With BLYP, we obtain for orthorhombic CaNbO$_{3}$ a density of states within about 0.4 eV of the Fermi level of 0.359 states/eV per atom.